H-passivated Si(100)-2×1 with each dimer atom bonded to one H, inhibitor layer of butylphosphonic acid (bound by BuPO3H2 + H* → PC4H10O3* + H2), 1.18 nm² cell, 0.8 molecules per nm² / r2SCAN+rVV10 (remark: this layer may not form) / mean O-Si bond length to the surface 1.69 Å / mean qB of the largest adsorbed fragment of each molecule -0.89 e / change in the surface-normal dipole moment per cell compared with the uninhibited surface, positive if its positive end is on the vacuum side 0.28 e Å
methyl-functionalized amorphous SiO2 (model of SiOCH) with 2.8 Si-CH3/nm² and 1.4 OH/nm², full inhibitor layer of hexafluoroacetylacetone (enol) (bound by Hhfac + OH* → C5HO2F6* + H2O), 1.45 nm² cell, 0.7 molecules per nm² / r2SCAN+rVV10 (remark: another form might fill its gaps; one patch of a glass that a learned potential made; the slab may have a lower form; this layer may not form) / mean O-Si bond length to the surface 1.65 Å / mean qB of the largest adsorbed fragment of each molecule -0.88 e / change in the surface-normal dipole moment per cell compared with the uninhibited surface, positive if its positive end is on the vacuum side -0.20 e Å